Calculated properties

Crystal; Space group; Method; Remark; ΔE_mix vs. P21/m HfSe3 and P21/m ZrSe3 [meV per atom]
HfZrSe6; P-1; HSEsol; doubtful: it includes the strain energy of another functional's geometry; -0.031